{"formula": "CsLaMo2O8", "sg": "P-3m1", "xc": "BEEF-vdW", "me* [mₑ]": 1.70}
{"formula": "orthorhombic Al3BP3As", "sg": "Pmm2", "xc": "r2SCAN+D3(BJ)", "formation energy [eV per atom]": -0.43}
{"formula": "cubic Ti6GaSi", "sg": "Pm-3", "xc": "PBEsol+DMFT", "largest long-lived d-shell local moment in the paramagnetic state [μB]": 0.252, "largest equal-time local magnetic moment of any d shell [μB]": 1.663, "m*/m_band": 1.271}
{"formula": "Cu2AlGaS2Se2", "sg": "C2", "xc": "TASK", "calculated energy gap [eV]": 1.90}
{"formula": "rhombohedral Sr3Bi2O4Te2", "sg": "R-3m", "xc": "mTASK", "calculated lowest direct band-gap energy E_dir [eV]": 2.537}
{"formula": "Ti3AuN", "sg": "Pm-3m", "xc": "DFT (r2SCAN)", "average DOS within approximately ±0.2 eV of the Fermi level [states/eV per atom]": 0.729, "spin polarisation in the vicinity of the Fermi level [%]": 57.20, "maximum local spin moment [μB]": 0.252}
{"formula": "tetragonal BaSrZn", "sg": "P4/mmm", "xc": "DFT (r2SCAN)", "D_calc [g/cm3]": 3.955, "⟨dNN⟩ [Å]": 3.437, "a-axis length [Å]": 4.057, "c [Å]": 14.82, "average of the 5 shortest interatomic distances from the Sr site [Å]": 3.472}
{"formula": "rhombohedral Hg2Zn3S2Te3", "sg": "R3m", "case": "under biaxial strain of +1% in the (10-10) plane", "xc": "SG4", "min. optical phonon freq. at Γ (imag. as negative) [1/cm]": 19.05}
{"formula": "rhombohedral KMg2Cd2Bi3", "sg": "R-3m", "xc": "PET-OMat-S (machine-learned potential)", "incompressibility [GPa]": 23}
{"formula": "tetragonal CaZn2GaSi", "sg": "I-4m2", "xc": "DFT (r2SCAN)", "volume [Å³ per atom]": 18.2}
{"formula": "tetragonal ZrTiFe2", "sg": "P4/mmm", "xc": "DFT (LDA)", "calculated energy gap [eV]": 0.00}
{"formula": "cubic LiYAuIn", "sg": "F-43m", "xc": "DFT (LDA)", "remark": "without LO-TO splitting", "ω_max(Γ) [1/cm]": 323}